First-principles data

At the r2SCAN+rVV10 level, monoclinic Ag<sub>2</sub>ZnBr<sub>2</sub>Cl<sub>2</sub> (space group No. 5) shows a maximum zone-center phonon frequency without the nonanalytic correction of 278 cm^-1, a frequency of the most intense Raman mode in the 120–400 cm⁻¹ range of 170 cm^-1, a differential Raman cross-section per unit volume of the most intense peak between 120 and 400 cm⁻¹ of 99.5 10⁻⁹ per cm and steradian, a fraction of the full spectrum's integrated Raman intensity due to the strongest line from 120 to 400 cm⁻¹ of 21 % and a Raman efficiency summed over all non-longitudinal modes between 120 and 400 cm⁻¹ of 281.5 10⁻⁹ per cm and steradian.
At the r2SCAN+rVV10 level, PbNd2Si2Se8 (space group Cc) shows a ρ of 5.65 g/cm3 and a decomposition energy (negative if stable) of -19 meV/atom. Measurements on PbNd2Si2Se8 (trigonal, R-3c) find a density of 5.69 g/cm³ (calculated from X-ray cell).